formula & symmetry & case & functional & remark & result \\
\hline
Na3TaSe2S2 & Fmm2 & - & AM05 & - & E_form -0.97 eV/atom \\
W3N2 & R-3m, rhombohedral & - & MACE-MPA-0 (machine-learned potential) & doubtful: it relaxed to a cell whose proportions differ from the given one's by over 8% & E_form -0.05 eV/atom \\
ordered Ge0.5Si2.5C & Pmm2, orthorhombic & ε_[100] = +3.6%, uniaxial & r²SCAN & without LO-TO splitting & ω_max(Γ) 652 cm^-1 \\
ordered Ba0.8Ca0.2Se & R-3m, rhombohedral & in the unit cell of Ba4CaTe5 & r2SCANh & - & calculated minimum direct band gap 3.292 eV \\
Sn2GePb5 & R3m & - & r2SCAN+SOC & - & volume 37.8 Å³/atom \\
Rb4H2O2BrCl & Pm, monoclinic & - & HSEsol & - & calculated energy band gap 5.04 eV \\
Rb2MnI4 & I4/mmm, tetragonal & -0.75% biaxial strain parallel to (001) & LDA & - & maximum spin magnetic moment on a single atom 4.636 μB \\
NaLiCuPS4 & I-4, tetragonal & -0.8% biaxial strain parallel to (001) & GGA-PBEsol & without LO-TO splitting & ω_max(Γ) 517 cm^-1 \\